{"formula": "non-crystalline Al2O3 layer over a non-crystalline InGaZn4O7 underlayer", "case": "O atom (bonded to 2 Al at 1.79 to 1.80 Å and 1 Zn at 1.92 Å; bonded to the added Zn; 2.4 Å into the amorphous Al2O3 from the interface) at Zn on Al's site (charge -1; 2.1 Å into the amorphous Al2O3 from the interface) in a stack", "xc": "r²SCAN ΔSCF on HSE06 geometries", "remark": "atoms' shifts narrowly missed their lab check; one small model of the interface", "O 1s XPS peak shift toward higher binding energy from the average position inside the amorphous Al2O3 before the defect is introduced [eV]": -0.18}
{"formula": "amorphous GaZnO_x (Ga/Zn = 1/2)", "case": "O atom (neighbours Ga at 1.84 Å (which has 4 O), Zn at 1.89 Å (4 O), Zn at 1.94 Å (4 O)), sample 5, generated by quenching, no defect introduced", "xc": "HSE06 ΔSCF on r²SCAN geometries", "remark": "not checked against measurements; a learned potential made the glass", "O 1s core-level binding energy shift relative to the O average in the defect-free film [eV]": 0.02}
{"formula": "a-SiO2 (4.1 OH/nm²)", "case": "O atom (in C12H28HfO4; bonded to C and Hf; O-C 1.41 Å, O-Hf 1.93 Å; one of 2 alike) of reacted Hf(OiPr)4 (split into C9H21HfO3 (on O) and C3H7O (on Si)), coverage = 0.34/nm2", "xc": "r²SCAN ΔSCF on r²SCAN+rVV10 geometries", "remark": "not checked against measurements; one small patch, and a learned potential made the glass; the surface is metastable, as it has a lower form; other products may be lower", "core-level O 1s binding-energy shift (relative to O bonded to C and Hf in gaseous Hf(OiPr)4) [eV]": -0.16, "initial-state part of the O 1s shift (relative to O bonded to C and Hf in gaseous Hf(OiPr)4) [eV]": 0.36, "final-state (screening) part of the O 1s shift (relative to O bonded to C and Hf in gaseous Hf(OiPr)4) [eV]": -0.52}
{"formula": "amorphous InGaO_x (In/Ga = 2/1)", "case": "O atom (neighbours Ga at 2.02 Å (which has 5 O), Ga at 2.02 Å (5 O), In at 2.11 Å (5 O), In at 2.36 Å (6 O); 3.03 Å from the defect) at an O vacancy (charge 0; the missing O was bonded to 2 In and 2 Ga; nearest metals In at 1.8 Å, Ga at 1.8 Å, In at 2.1 Å, Ga at 2.3 Å and Ga at 3.7 Å)", "xc": "HSE06 ΔSCF on r²SCAN geometries", "remark": "not checked against measurements; a learned potential made the glass", "O 1s core-level binding energy shift relative to the O average in the defect-free film [eV]": -0.12}